Relaxed structures from a DFT study of P on C's site at the Si core of the 30° Shockley partial in SiC (F-43m)

They can include metastable forms and reference structures, such as a clean host or a free molecule. Learned potentials proposed many of the starting structures, and made any amorphous part.

The defect in the dipole's cell (C287PSi288, charge +1), relaxed in r2SCAN:
576
Lattice="16.4965 -15.1155 0.7512 15.6266 15.1155 -0.6638 0 0 12.3218" pbc="T T T"
C 9.609 7.226 -0.272
Si 20.329 5.353 -0.17
C 20.318 7.229 -0.173
Si 11.405 7.847 -0.188
Si 22.085 7.87 -0.23
C 11.425 9.743 -0.167
C 16.845 2.196 -0.055
Si 13.268 2.824 -0.091
Si 18.602 2.832 -0.082
C 13.221 4.709 -0.142
C 18.567 4.715 -0.125
Si 14.999 5.337 -0.121
C 14.985 7.223 -0.132
Si 16.764 7.851 -0.128
C 16.771 9.737 -0.103
Si 13.222 10.365 -0.107
Si 18.547 10.364 -0.123
C 18.57 12.248 -0.071
Si 11.666 0.3 0.041
Si 16.928 0.31 0.031
C 13.273 12.258 -0.037
Si 15.074 12.895 -0.018
C 9.973 -0.363 0.115
Si 9.987 -2.25 0.228
Si 20.624 -2.195 0.18
C 22.519 -5.339 0.32
C 24.324 -2.769 0.341
Si 8.251 -4.811 0.365
Si 24.316 -4.695 0.389
C 8.272 -2.993 0.36
C 6.46 -5.386 0.453
Si 4.707 -2.231 0.547
Si 26.175 -2.221 0.651
C 4.738 -0.336 0.658
Si 3.053 0.32 0.743
C 31.693 -0.323 0.843
Si 29.944 0.313 0.895
C 3.242 2.211 0.913
C 26.353 -0.342 0.96
Si 5.062 2.82 0.974
Si 26.77 2.964 1.111
C 5.101 4.713 1.058
P 24.75 2.314 1.237
C 26.574 4.803 1.162
Si 6.906 5.316 1.19
Si 8.709 7.866 1.243
C 7.369 -0.501 1.258
C 8.785 2.145 1.317
C 10.525 4.7 1.329
Si 22.978 5.402 1.287
C 22.98 7.262 1.294
Si 10.564 2.808 1.384
Si 21.25 2.854 1.399
C 15.899 4.71 1.427
C 21.229 4.732 1.364
Si 12.312 5.331 1.382
Si 17.67 5.341 1.416
C 12.304 7.222 1.366
C 17.655 7.224 1.407
Si 14.092 7.849 1.406
Si 19.427 7.854 1.379
C 14.107 9.74 1.433
C 19.429 9.733 1.399
Si 15.893 10.368 1.448
C 23.034 -0.365 1.503
C 14.176 2.194 1.473
C 19.505 2.204 1.464
Si 15.943 2.825 1.473
C 15.937 12.259 1.509
Si 17.724 12.895 1.496
C 12.522 -0.326 1.619
C 17.839 -0.318 1.584
Si 24.735 0.243 1.649
Si 9.001 0.269 1.571
Si 14.275 0.309 1.583
Si 19.59 0.318 1.552
C 14.417 -12.902 1.689
Si 16.203 -12.271 1.67
C 16.238 -10.381 1.73
Si 18.025 -9.755 1.742
Si 16.221 -4.716 1.739
C 16.171 -2.833 1.689
Si 12.607 -2.209 1.706
Si 17.937 -2.204 1.685
Si 12.724 -9.703 1.776
C 18.032 -7.866 1.765
C 12.701 -7.838 1.795
Si 14.476 -7.22 1.765
Si 19.819 -7.244 1.801
C 19.804 -5.356 1.782
C 14.448 -5.341 1.752
Si 10.887 -4.731 1.815
Si 21.588 -4.731 1.831
C 10.853 -2.852 1.78
C 21.534 -2.849 1.767
Si 7.358 -2.301 1.84
Si 23.304 -2.213 1.793
C 23.416 -7.889 1.92
Si 9.134 -7.241 1.895
C 9.123 -5.377 1.908
C 25.221 -5.337 1.967
Si 5.573 -4.758 2.008
C 5.589 -2.889 2.036
Si 27.03 -4.743 2.118
Si 5.8 0.275 2.114
C 27.075 -2.852 2.197
Si 28.895 -2.226 2.265
C 2.196 -0.326 2.277
Si 0.452 0.315 2.327
C 29.051 -0.328 2.418
Si 27.331 0.316 2.511
C 5.991 2.154 2.505
C 27.433 2.224 2.66
Si 25.666 5.395 2.739
Si 7.818 2.743 2.781
C 7.814 4.663 2.767
C 23.859 4.841 2.839
Si 9.607 5.317 2.842
C 9.609 7.225 2.81
C 13.217 4.705 2.939
Si 20.331 5.356 2.915
C 14.986 7.223 2.949
C 20.32 7.233 2.907
Si 11.405 7.848 2.894
Si 22.087 7.878 2.852
C 11.424 9.743 2.918
C 11.48 2.183 2.967
C 16.848 2.197 3.024
C 22.111 2.22 2.966
Si 13.262 2.818 2.991
Si 18.605 2.833 3
Si 23.768 3.023 3.015
C 18.568 4.716 2.956
Si 14.998 5.335 2.959
Si 16.766 7.852 2.952
C 16.777 9.74 2.977
Si 13.219 10.366 2.977
Si 18.557 10.369 2.957
C 13.266 12.26 3.049
C 18.602 12.26 3.007
C 15.187 -0.321 3.128
C 20.473 -0.316 3.125
Si 11.582 0.302 3.134
Si 16.937 0.311 3.111
Si 22.204 0.316 3.062
Si 15.065 12.895 3.065
C 17.069 -12.904 3.201
Si 18.865 -12.274 3.213
C 13.509 -2.84 3.246
Si 15.268 -2.206 3.217
C 9.789 -0.343 3.216
Si 13.581 -12.262 3.268
C 13.58 -10.371 3.303
C 18.91 -10.384 3.284
Si 20.706 -9.764 3.339
Si 15.361 -9.744 3.281
C 15.358 -7.858 3.302
Si 11.805 -7.227 3.35
Si 17.14 -7.234 3.302
C 11.785 -5.355 3.341
C 17.119 -5.347 3.289
Si 13.552 -4.72 3.294
Si 18.899 -4.724 3.306
C 18.846 -2.836 3.251
Si 9.943 -2.218 3.314
Si 20.617 -2.205 3.269
C 10.031 -7.862 3.408
C 20.722 -7.867 3.356
Si 22.518 -7.245 3.433
C 22.52 -5.334 3.4
C 24.326 -2.755 3.415
C 6.453 -5.368 3.533
Si 8.216 -4.73 3.452
Si 24.318 -4.689 3.47
C 8.178 -2.816 3.452
Si 4.768 -2.24 3.623
Si 26.185 -2.197 3.734
C 4.951 -0.348 3.714
Si 3.152 0.304 3.806
C 31.667 -0.325 3.931
Si 29.926 0.315 3.992
Si 24.774 0.495 3.989
C 3.266 2.199 3.988
Si 5.078 2.81 4.048
C 26.437 -0.314 4.053
C 5.107 4.708 4.131
Si 26.546 2.903 4.222
C 26.551 4.767 4.248
Si 6.909 5.316 4.267
Si 8.709 7.868 4.322
C 8.751 2.126 4.416
C 24.78 2.32 4.371
C 10.517 4.691 4.412
Si 22.971 5.428 4.396
C 12.303 7.219 4.447
C 22.973 7.279 4.383
Si 10.551 2.794 4.472
Si 21.225 2.851 4.508
C 15.899 4.71 4.506
C 21.223 4.735 4.45
Si 12.309 5.326 4.463
Si 17.67 5.341 4.496
C 17.654 7.223 4.487
Si 14.091 7.848 4.486
Si 19.426 7.854 4.46
C 14.108 9.738 4.512
C 19.426 9.731 4.483
Si 15.894 10.368 4.526
C 23.189 -0.281 4.612
Si 14.279 0.308 4.645
Si 19.574 0.316 4.647
C 14.178 2.193 4.55
C 19.487 2.203 4.554
Si 15.944 2.825 4.552
C 15.939 12.258 4.584
Si 17.726 12.896 4.568
C 12.53 -0.328 4.667
C 17.827 -0.321 4.67
C 14.421 -12.903 4.784
Si 16.202 -12.269 4.757
C 16.237 -10.379 4.813
Si 18.024 -9.75 4.824
C 18.034 -7.86 4.846
Si 14.468 -7.229 4.847
C 14.444 -5.347 4.836
Si 16.218 -4.72 4.821
C 10.854 -2.857 4.835
C 16.167 -2.836 4.772
C 21.569 -2.813 4.847
Si 12.607 -2.212 4.774
Si 17.933 -2.206 4.769
Si 8.928 0.262 4.823
Si 12.701 -9.731 4.861
C 12.692 -7.854 4.878
Si 19.823 -7.237 4.882
C 19.814 -5.343 4.863
Si 10.888 -4.734 4.883
Si 21.602 -4.71 4.912
Si 23.357 -2.153 4.882
C 23.418 -7.888 4.999
Si 9.133 -7.241 4.958
C 9.124 -5.379 4.954
C 25.22 -5.332 5.048
Si 5.569 -4.762 5.1
C 5.576 -2.897 5.149
Si 7.336 -2.294 5.102
Si 27.026 -4.733 5.199
C 27.064 -2.836 5.284
C 2.209 -0.323 5.321
Si 28.884 -2.213 5.353
Si 0.461 0.315 5.384
Si 5.723 0.293 5.367
C 29.018 -0.316 5.52
Si 27.269 0.334 5.611
C 5.96 2.179 5.603
C 7.341 -0.488 5.682
C 27.386 2.23 5.727
C 7.809 4.672 5.849
Si 25.654 5.392 5.811
Si 7.799 2.759 5.872
Si 23.884 2.905 5.915
C 23.875 4.78 5.889
Si 9.605 5.32 5.923
C 9.609 7.228 5.889
Si 22.081 7.877 5.937
C 11.497 2.184 6.045
C 22.149 2.226 6.021
C 13.221 4.708 6.019
C 18.563 4.716 6.038
Si 14.999 5.337 6.039
Si 20.326 5.356 5.997
C 14.985 7.223 6.029
C 20.315 7.232 5.989
Si 11.405 7.85 5.973
Si 16.763 7.852 6.032
C 11.425 9.746 5.994
Si 18.547 10.365 6.037
Si 22.244 0.34 6.115
C 16.841 2.196 6.108
Si 13.267 2.823 6.069
Si 18.597 2.833 6.086
C 16.771 9.737 6.057
Si 13.222 10.368 6.054
C 18.57 12.249 6.089
C 13.272 12.26 6.125
Si 15.073 12.897 6.143
C 15.169 -0.321 6.212
C 20.494 -0.305 6.186
Si 11.666 0.3 6.202
Si 16.927 0.31 6.194
C 17.076 -12.905 6.278
Si 13.54 -12.264 6.337
Si 18.871 -12.275 6.288
C 13.498 -2.837 6.327
C 18.854 -2.831 6.329
Si 15.261 -2.206 6.298
Si 20.627 -2.191 6.343
C 9.974 -0.363 6.276
C 13.571 -10.376 6.383
C 18.912 -10.384 6.359
Si 20.709 -9.767 6.416
Si 15.353 -9.747 6.362
C 15.357 -7.861 6.382
C 20.724 -7.869 6.435
Si 11.798 -7.229 6.43
Si 17.139 -7.234 6.383
C 11.775 -5.351 6.422
C 17.121 -5.347 6.369
Si 13.546 -4.72 6.375
Si 18.902 -4.72 6.386
Si 9.987 -2.25 6.39
C 10.021 -7.852 6.488
Si 22.518 -7.244 6.512
C 22.52 -5.334 6.481
Si 8.25 -4.81 6.527
C 8.272 -2.992 6.521
C 24.322 -2.762 6.498
C 6.458 -5.381 6.615
Si 24.316 -4.686 6.551
Si 4.706 -2.23 6.707
Si 26.152 -2.178 6.815
C 4.739 -0.335 6.818
Si 3.054 0.32 6.905
C 31.691 -0.322 7.005
C 26.31 -0.286 7.114
Si 29.94 0.317 7.059
C 3.245 2.211 7.075
Si 5.064 2.821 7.135
C 5.102 4.714 7.219
Si 26.53 2.896 7.291
C 26.545 4.766 7.326
C 7.37 -0.5 7.419
C 24.757 2.342 7.409
Si 6.907 5.318 7.351
Si 22.983 5.4 7.443
Si 8.71 7.87 7.403
C 8.785 2.145 7.478
Si 10.564 2.808 7.545
C 10.525 4.7 7.49
C 21.227 4.734 7.524
Si 12.312 5.331 7.542
C 12.305 7.223 7.526
C 22.977 7.264 7.453
Si 19.424 7.857 7.539
C 14.172 2.193 7.633
C 19.503 2.206 7.626
Si 15.938 2.825 7.634
Si 21.254 2.851 7.561
C 15.897 4.71 7.588
Si 17.667 5.343 7.577
C 17.653 7.225 7.568
Si 14.092 7.85 7.566
C 14.107 9.74 7.593
C 19.428 9.735 7.56
Si 15.893 10.369 7.608
C 17.839 -0.318 7.746
C 23.085 -0.31 7.655
Si 9.001 0.27 7.731
Si 14.274 0.309 7.744
Si 19.59 0.32 7.714
Si 24.729 0.52 7.746
C 15.937 12.259 7.669
Si 17.724 12.895 7.657
Si 16.196 -12.271 7.831
Si 17.938 -2.204 7.847
C 12.521 -0.326 7.78
C 14.41 -12.902 7.851
C 16.236 -10.381 7.891
Si 18.023 -9.754 7.903
Si 12.694 -9.734 7.938
C 18.034 -7.863 7.926
Si 14.466 -7.23 7.926
C 14.445 -5.347 7.913
C 19.811 -5.347 7.943
Si 16.219 -4.719 7.9
C 10.853 -2.852 7.941
C 16.17 -2.835 7.85
C 21.556 -2.823 7.927
Si 12.607 -2.21 7.867
Si 23.332 -2.163 7.95
C 12.69 -7.856 7.956
Si 19.822 -7.239 7.962
Si 10.886 -4.732 7.976
Si 21.598 -4.714 7.992
Si 7.358 -2.3 8.001
C 23.417 -7.886 8.081
Si 9.132 -7.241 8.055
C 9.122 -5.377 8.069
C 25.222 -5.332 8.127
Si 5.571 -4.753 8.169
C 5.588 -2.886 8.197
Si 27.028 -4.73 8.274
C 27.069 -2.834 8.35
Si 5.801 0.275 8.274
Si 28.889 -2.219 8.423
C 2.196 -0.326 8.437
Si 0.452 0.315 8.487
C 29.036 -0.322 8.576
Si 27.305 0.323 8.663
C 5.992 2.154 8.666
C 27.387 2.226 8.799
Si 7.818 2.743 8.941
Si 23.881 2.959 8.941
C 7.815 4.663 8.928
Si 25.66 5.393 8.885
C 23.87 4.81 8.965
Si 9.607 5.317 9.002
C 9.609 7.226 8.969
Si 22.085 7.884 9.005
C 11.48 2.183 9.128
C 22.155 2.23 9.096
C 13.217 4.705 9.1
C 18.564 4.718 9.114
Si 14.997 5.336 9.12
Si 20.328 5.358 9.068
C 14.985 7.223 9.11
C 20.318 7.236 9.066
Si 11.405 7.849 9.052
Si 16.765 7.853 9.113
C 11.423 9.746 9.072
C 16.777 9.741 9.138
Si 13.219 10.367 9.135
Si 18.556 10.37 9.118
Si 22.217 0.334 9.202
C 16.842 2.197 9.182
Si 13.26 2.818 9.152
Si 18.596 2.834 9.154
C 13.265 12.261 9.206
C 18.602 12.26 9.168
Si 15.064 12.895 9.224
C 15.186 -0.322 9.289
C 20.483 -0.308 9.282
Si 11.582 0.302 9.295
Si 16.936 0.311 9.271
C 17.071 -12.904 9.358
Si 13.541 -12.264 9.407
Si 18.866 -12.274 9.371
C 18.91 -10.383 9.443
Si 15.353 -9.747 9.439
C 17.12 -5.346 9.449
C 13.508 -2.841 9.406
C 18.852 -2.832 9.412
Si 15.268 -2.206 9.377
Si 20.626 -2.195 9.428
C 9.789 -0.343 9.377
C 13.571 -10.375 9.461
Si 20.707 -9.763 9.499
C 15.356 -7.86 9.462
C 20.724 -7.865 9.516
Si 11.803 -7.231 9.508
Si 17.138 -7.234 9.462
C 11.784 -5.356 9.501
Si 13.551 -4.722 9.454
Si 18.901 -4.72 9.466
Si 9.943 -2.217 9.474
C 10.03 -7.862 9.568
Si 22.519 -7.241 9.593
C 22.523 -5.33 9.561
Si 8.215 -4.729 9.612
Si 24.319 -4.682 9.629
C 8.178 -2.815 9.612
C 24.333 -2.749 9.575
C 6.451 -5.364 9.692
Si 4.768 -2.239 9.784
Si 26.182 -2.191 9.891
C 4.951 -0.347 9.875
Si 3.152 0.304 9.967
C 31.664 -0.324 10.089
Si 29.92 0.315 10.144
Si 24.774 0.522 10.104
C 3.266 2.199 10.147
C 26.423 -0.314 10.21
Si 5.078 2.81 10.208
C 5.107 4.708 10.292
C 24.785 2.352 10.436
Si 26.549 2.911 10.363
C 26.554 4.775 10.405
Si 6.908 5.316 10.427
Si 22.972 5.429 10.507
C 22.974 7.28 10.527
Si 8.709 7.867 10.482
C 8.751 2.126 10.578
Si 10.55 2.794 10.633
Si 21.218 2.851 10.619
C 10.517 4.691 10.573
C 21.223 4.736 10.599
Si 12.309 5.327 10.624
C 12.302 7.219 10.606
C 17.654 7.223 10.649
Si 14.091 7.848 10.646
Si 19.426 7.854 10.62
C 19.426 9.731 10.644
C 14.177 2.194 10.711
C 19.482 2.205 10.696
Si 15.944 2.825 10.713
C 15.899 4.71 10.668
Si 17.67 5.341 10.656
C 14.107 9.738 10.672
Si 15.893 10.368 10.687
C 15.938 12.258 10.744
Si 17.726 12.896 10.728
C 12.529 -0.328 10.828
C 17.83 -0.32 10.83
C 23.2 -0.269 10.762
Si 14.279 0.308 10.806
Si 19.576 0.318 10.8
C 14.419 -12.903 10.92
Si 16.2 -12.269 10.906
C 16.168 -2.835 10.932
Si 12.607 -2.211 10.934
Si 17.934 -2.205 10.928
C 16.236 -10.379 10.969
Si 12.702 -9.728 11.017
Si 18.024 -9.75 10.983
C 12.693 -7.852 11.039
C 18.035 -7.86 11.006
Si 14.469 -7.227 11.007
Si 19.824 -7.236 11.042
C 14.445 -5.346 10.996
C 19.815 -5.341 11.024
Si 10.888 -4.733 11.042
Si 16.219 -4.719 10.981
C 10.854 -2.856 10.996
C 21.574 -2.809 11.008
Si 23.364 -2.146 11.037
Si 8.928 0.262 10.984
Si 9.134 -7.239 11.114
C 9.124 -5.378 11.114
Si 21.605 -4.708 11.072
C 23.418 -7.889 11.159
C 25.221 -5.335 11.206
Si 5.57 -4.763 11.261
C 5.576 -2.898 11.311
Si 7.336 -2.294 11.263
Si 27.028 -4.74 11.356
C 27.07 -2.848 11.436
Si 28.888 -2.218 11.511
C 2.208 -0.323 11.481
Si 0.459 0.315 11.542
Si 5.722 0.292 11.528
C 29.018 -0.32 11.678
C 7.341 -0.489 11.843
Si 27.268 0.321 11.76
C 5.958 2.178 11.764
Si 23.769 2.991 11.83
C 27.429 2.227 11.855
Si 7.798 2.758 12.033
C 7.808 4.671 12.01
C 23.865 4.824 12.025
Si 25.664 5.401 11.958
C 22.11 2.227 12.149
Si 9.605 5.319 12.084
C 11.497 2.184 12.206
C 20.495 -0.305 12.344
Si 22.246 0.336 12.259
C 17.072 -12.904 12.433
Si 18.869 -12.275 12.447
C 15.17 -0.32 12.372
Si 13.577 -12.263 12.474
C 13.579 -10.372 12.541
C 18.911 -10.384 12.518
Si 15.361 -9.744 12.52
C 15.36 -7.858 12.542
Si 17.141 -7.233 12.543
C 17.122 -5.346 12.529
Si 13.548 -4.717 12.535
Si 18.901 -4.721 12.546
C 13.499 -2.835 12.487
C 18.852 -2.832 12.489
Si 15.262 -2.204 12.458
Si 20.708 -9.769 12.576
C 20.723 -7.871 12.595
C 10.023 -7.847 12.648
Si 11.801 -7.222 12.588
C 11.776 -5.347 12.582
Si 22.517 -7.248 12.672
